First-principles data

* reduced-density amorphous InGaZnO4 (ρ = 5.53 g cm⁻³), O atom (bonded to 2 Ga and 1 Zn; 2.92 Å from the defect) at interstitial H (charge -1; as a hydroxyl; nearest metals Zn at 2.6 Å, In at 2.8 Å, Ga at 2.9 Å, Ga at 2.9 Å and In at 3.1 Å): LAK on r2SCAN geometries (remark: such values missed their lab check; a learned potential made the glass; it may ionize in a larger cell; metals trap two of the electrons, and in HSE06 such forms are almost never as stable as charge +1) quadrupole coupling C_Q of ¹⁷O -4.98 MHz
* amorphous SiO2 with 4.1 OH per nm², reaction O-H* + Ru(EtCp)(NC4H4) → O-Ru(NC4H4)* + EtCpH (Ru(EtCp)(NC4H4) = (ethylcyclopentadienyl)(pyrrolyl)ruthenium), 1.45 nm² cell, gas at 10 Pa: transition-state theory on rev-vdW-DF2//r2SCAN+rVV10 (remark: this method missed its lab check on sticking probabilities; a lower path may exist; an upper limit; one patch of a glass that a learned potential made; the adsorbed and transition states count from slightly different forms of the surface; the product can fall back, so it assumes a further step that takes 1 s; the reference surface relaxed to a lower form; the slab has a lower form; with estimated vibrations) log10 of the net rate per site in s⁻¹, ignoring competing reactions (150 °C) -18.2, log10 of the net rate per site in s⁻¹, ignoring competing reactions (250 °C) -14.3, log10 of the net rate per site in s⁻¹, ignoring competing reactions (350 °C) -11.6, log10 of the net rate per site in s⁻¹, ignoring competing reactions (450 °C) -9.7